Computed values

When Mg₂LiNaB₂N₄ (C222, orthorhombic) is calculated with r²SCAN, the low-frequency dielectric constant is 5.3.
When AlAgSiTe₃Se (P1, triclinic) is calculated with GGA-PBEsol, the low-frequency dielectric constant is 12.0.
We ran r²SCAN on Sn₂NaKBr₆ (R3, rhombohedral) and found that its low-frequency dielectric constant is 10.5.
We ran GGA-PBEsol on GaAlCs₂F₈ (I4/mmm, tetragonal) and found that its low-frequency dielectric constant is 8.2.
We ran r²SCAN on AlPSSe3 (P1) and found that its low-frequency dielectric constant is 7.8.
When Ga₃AlCO₄ (Cc, monoclinic) is calculated with r²SCAN, the low-frequency dielectric constant is 6.9.
When RhNaS₂ (P3̄m1, trigonal) is calculated with r²SCAN, the low-frequency dielectric constant is 12.0.
We ran SG4 on FrK2F3 (P-3m1) (+2.4% uniaxial strain along [0001], other dimensions held) and found that its low-frequency dielectric constant is 9.4.
We ran r²SCAN on K₂Fr₂OCl₂ (I4/mmm, tetragonal) and found that its low-frequency dielectric constant is 8.2.
When BeKN (Cmce, orthorhombic) is calculated with GGA-PBEsol, the low-frequency dielectric constant is 8.6.
We ran r²SCAN on Sr2LaAgF8 (I4/mmm) (on the lattice of Ca2LaAgF8) and found that its low-frequency dielectric constant is 6.4.
When AlIn₂Sc₂N₅ (R3̄m, rhombohedral) is calculated with GGA-PBEsol, the low-frequency dielectric constant is 36.2.
When Al₃InMg₂O₈ (R3̄m, rhombohedral) is calculated with GGA-PBEsol, the low-frequency dielectric constant is 9.2.
When CdZnAl2In2O8 (Cm) is calculated with GGA-PBEsol (remark: doubtful), the low-frequency dielectric constant is 12.9.
When Li2AgAsS4 (I-42m) (+3% biaxial strain in the (100) plane) is calculated with r²SCAN, the low-frequency dielectric constant is 7.8.
We ran r²SCAN on Na3WO3F3 (R3) (+1.2% uniaxial strain along [0001]) and found that its low-frequency dielectric constant is 5.9.